Simulation summary

Formula & Space group & System & Theory & Remark & Isotropic ⁴⁵Sc hyperfine coupling constant A$_{iso}$ [MHz] & Axial anisotropic part b of the scandium-45 hyperfine tensor (A∥ = a + 2b) [MHz] \\
\hline
HZO & Pc & nearest-neighbor $\mathrm{Sc_{Hf}}$–$\mathrm{F_{O}}$ pair, polar orthorhombic phase, Hf and Zr in alternate (001) planes, charge -1, spin 1/2, on the O site with 2 Hf and 1 Zr at a mean 2.11 Å, about C1 symmetry, nucleus: Sc with 6 O at 2.11 to 2.34 Å and 1 F at 2.13 Å, part of the defect, 3.97 Å from the atom with the most spin & PBEsol on HSE06 geometries & transition-metal guests' couplings missed their lab check & 0.37 & 0.29 \\
α-Al2O3 & R-3c & Sc on Al's site, charge +1, spin 1/2, about C1 symmetry, nucleus: Sc with 6 O at 1.98 to 2.12 Å, part of the defect, 4.29 Å from the atom with the most spin & PBEsol on HSE06 geometries & transition-metal guests' couplings missed their lab check & 3.45 & 2.84 \\
4H-silicon carbide & - & nearest-neighbor $\mathrm{Sc_{Si}}$–$\mathrm{B_{Si}}$ pair, 4H polytype, charge -1, spin 1/2, on the hexagonal site of Si and the quasi-cubic site of Si, about Cs symmetry, nucleus: Sc with 5 C at 2.09 to 2.81 Å, part of the defect, 2.15 Å from the atom with the most spin & r2SCAN on HSE06 geometries & transition-metal guests' couplings missed their lab check & 113 & 31.3 \\
monoclinic HfO2 & P21/c & Sc on Hf's site next to a vacancy of O, charge 0, spin 1/2, on the O site with 3 Hf at a mean 2.08 Å, about C1 symmetry, nucleus: Sc with 6 O at 2.05 to 2.23 Å, part of the defect, 4.1 Å from the atom with the most spin & HSE06 & transition-metal guests' couplings missed their lab check & 51.2 & 8.81 \\
C & Fd-3m & Sc on C's site, charge 0, spin 1/2, about Cs symmetry, nucleus: Sc with 12 C at 1.86 to 2.64 Å, part of the defect, 1.86 Å from the atom with the most spin & r2SCAN on HSE06 geometries & transition-metal guests' couplings missed their lab check; the orbital term is left out, and may be large & 8.98 & 61.0 \\
wurtzite gallium nitride & - & nearest-neighbor $\mathrm{Sc_{Ga}}$–$\mathrm{Mn_{Ga}}$ pair, charge -1, spin 5/2, about Cs symmetry, nucleus: Sc with 4 N at 2.02 to 2.07 Å, part of the defect, 3.2 Å from the atom with the most spin & DD-PBE0 on HSE06 geometries & transition-metal guests' couplings missed their lab check & 0.21 & 0.47 \\
w-aluminum nitride & - & nearest-neighbor $\mathrm{Zr_{Al}}$–$\mathrm{Sc_{Al}}$ pair, charge 0, spin 1/2, about C1 symmetry, nucleus: Sc with 4 N at 2.05 to 2.10 Å, part of the defect, 3.02 Å from the atom with the most spin & r2SCAN on HSE06 geometries & transition-metal guests' couplings missed their lab check; the orbital term is left out, and may be large & 37.7 & 29.5 \\